Calculated properties

Sn₄Pd [No. 68]; DFT-r2SCAN; percent change in lattice parameter a per 1% change in volume: 0.28; percentage b-axis strain at 1% volumetric strain: 0.40; Δc/c0 in percent at a ΔV/V0 of 1%: 0.32
Zn2SiO4-III [Pnma]; DFT-r2SCAN; percent change in lattice parameter a per 1% change in volume: 0.35; percentage b-axis strain at 1% volumetric strain: 0.27; Δc/c0 in percent at a ΔV/V0 of 1%: 0.38
TiZr₃Ba₄O₁₂ [No. 123]; DFT-r2SCAN; percent change in lattice parameter a per 1% change in volume: 0.33; Δc/c0 in percent at a ΔV/V0 of 1%: 0.33
2H-TaS₂; r²SCAN+rVV10; percent change in lattice parameter a per 1% change in volume: 0.12; Δc/c0 in percent at a ΔV/V0 of 1%: 0.76
TiTa2O6 [P42/mnm]; r²SCAN+U; percent change in lattice parameter a per 1% change in volume: 0.35; Δc/c0 in percent at a ΔV/V0 of 1%: 0.30
Nb₂NiO₆ [No. 136]; r²SCAN+U; percent change in lattice parameter a per 1% change in volume: 0.41; Δc/c0 in percent at a ΔV/V0 of 1%: 0.19
shimazakiite-4O (Ca₂B₂O₅); DFT-r2SCAN; percent change in lattice parameter a per 1% change in volume: 0.51; percentage b-axis strain at 1% volumetric strain: 0.23; Δc/c0 in percent at a ΔV/V0 of 1%: 0.26
C₄H₄CoN₂O₆V₂ [No. 15]; r²SCAN+rVV10; percent change in lattice parameter a per 1% change in volume: 0.04; percentage b-axis strain at 1% volumetric strain: 0.60; Δc/c0 in percent at a ΔV/V0 of 1%: 0.32
Bi₄GeSe₇ [No. 164]; r²SCAN+rVV10; percent change in lattice parameter a per 1% change in volume: 0.17; Δc/c0 in percent at a ΔV/V0 of 1%: 0.65
CrSiTe₃ [No. 148]; r²SCAN+rVV10; percent change in lattice parameter a per 1% change in volume: 0.12; Δc/c0 in percent at a ΔV/V0 of 1%: 0.77
Zr₃SiO₈ [No. 121]; DFT-r2SCAN; percent change in lattice parameter a per 1% change in volume: 0.28; Δc/c0 in percent at a ΔV/V0 of 1%: 0.44
NiRhAs [P4/nmm]; DFT-r2SCAN; percent change in lattice parameter a per 1% change in volume: 0.40; Δc/c0 in percent at a ΔV/V0 of 1%: 0.20
PtCaAs [No. 109]; DFT-r2SCAN; percent change in lattice parameter a per 1% change in volume: 0.47; Δc/c0 in percent at a ΔV/V0 of 1%: 0.07
Hg₃AsSe₄Br [No. 186]; r²SCAN+rVV10; percent change in lattice parameter a per 1% change in volume: 0.09; Δc/c0 in percent at a ΔV/V0 of 1%: 0.82
CuCs₂Br₄ [No. 62]; r²SCAN+rVV10; percent change in lattice parameter a per 1% change in volume: 0.33; percentage b-axis strain at 1% volumetric strain: 0.36; Δc/c0 in percent at a ΔV/V0 of 1%: 0.31
HfSr₄O₆ [No. 167]; DFT-r2SCAN; percent change in lattice parameter a per 1% change in volume: 0.39; Δc/c0 in percent at a ΔV/V0 of 1%: 0.22